DFT results

Tl2SnSTe2 (P3m1, #156) by DFT (PBEsol) → heat of formation -0.2 eV per atom
SrGa2Al4 (Cmmm, #65) by TM → heat of formation -0.2 eV per atom